Computed values

InAlS3 (Cm), 2D sheet, 1L nanosheet by PBE+D3(BJ) → average electron effective mass 0.45 m_0
WMoS2Te2 (P3m1), neutral W vacancy, 24-atom cell, from the pure elements by PBE+D3(BJ) → formation energy E_f 3.45 eV
Li2PdP2O7 (Imma), fluorine replacing oxygen (site 2 of 3), 1 of 14 replaced by SevenNet-l3i5 (machine-learned potential) → substitutional energy 0.72 eV
InGa7Sb8 (P-4m2), far pair by PBE → E_int of the pair (< 0 for attraction) 0.006 eV
CoNiSi2 (Pmc21), (110) surface, 8.2 Å film by r²SCAN → vacuum work function 4.52 eV
Ba2ZrSnO6 (P4/mmm) by LDA → average electron effective mass 0.40 m_0
(0001)-oriented α-quartz SiO2 surface, 9.1 Å thin film by PET-MAD-S 1.6 (machine-learned potential) → E_surf 2.54 J/m^2 [expt.: SiO2 (quartz, P3121): mean surface energy = 0.78 J/m² (powder)]
Co3Au (Pm-3m) by SevenNet-0 (machine-learned potential) → bulk modulus 206 GPa
CrMn3Te4 (P-3m1) by r²SCAN (remark: not the ground state) → magnetization M 2.04 μB/atom
HfSnGe2O8 (Cmm2), neutral oxygen vacancy (site 2 of 4), supercell of 24 atoms by HSE06 → theoretical largest Eg near the Fermi energy 2.188 eV, theoretical HOMO-LUMO gap 2.188 eV
GaAs by PBEsol (remark: doubtful: the gap is so narrow that the bands may be crossed or inverted) → theoretical bandgap energy 0.14 eV [expt.: band gap = 1.4 eV (cubic, 298 K)]
SnSi6Ge7 (R3), neutral silicon vacancy (site 1 of 2), supercell size: 28 atoms, reference: pure elements by AM05 (remark: doubtful: it includes the strain energy of another functional's geometry) → formation energy E_f 2.70 eV
InTaS2Se2 (Pm), 2D sheet, number of layers: 2 by PBE+D3(BJ) → cleavage energy 0.40 J/m^2
herzenbergite (SnS) by LDA (remark: doubtful: it includes the strain energy of another functional's geometry) → E_f -0.55 eV atom⁻¹ [expt.: formation enthalpy = -100 kJ/mol (298 K)]
PbFCl (P63/mmc), oxygen replacing fluorine, 12.5% O substitution by PBE → unit cell dimension a 4.253 Å, lattice parameter c 8.396 Å, average nearest-neighbor distance at the 3-coordinate dopant site 2.444 Å, atomic volume change ΔΩ/Ω0 1.016 %
Ti2SiGe (Pmma) by TPSS → E_f -0.41 eV atom⁻¹
(010)-oriented NbW2MoSi8 surface (Cmmm), 11.9 Å thin film by PBE → theoretical bandgap energy 0.00 eV
LiPF6 (R-3), germanium replacing phosphorus, +3% biaxial strain in the (0001) plane (indexed on the ordered cell), 1 in 4 by LDA → theoretical largest Eg near the Fermi energy 6.506 eV, theoretical HOMO-LUMO gap 0.000 eV
(001)-oriented HfTa2Si6 surface (C222), 13.3 Å thin film by PBEsol → near-Fermi-level density of states (DOS, window half-width ≈ 0.2 eV) 0.443 states/eV per atom
Mo3FeAl2 (P4mm) by PBEsol → near-Fermi-level density of states (DOS, window half-width ≈ 0.4 eV) 0.748 states/eV per atom, electron spin polarization in an energy window around EF 3.97 %, largest atomic spin magnetic moment 0.895 μ_B
(001)-oriented Ag surface, 10.4 Å thin film by PBEsol → vacuum work function 4.35 eV [expt.: work function = 4.64 eV (fcc, single crystal, (001) face)]
In4GaSb2As3 (Cm) by PBEsol → ΔH_mix relative to In4GaSb5 (Imm2) and In4GaAs5 (Imm2) 8.924 meV atom⁻¹
ZnCd5S2Se4 (R3) by r²SCAN → average electron effective mass 0.12 m_0
FeMn (Pm-3m) by MS2 → average band velocity magnitude at EF 2.506 10⁵ m/s, electron spin polarization in an energy window around EF -43.66 %, largest atomic spin magnetic moment 3.122 μ_B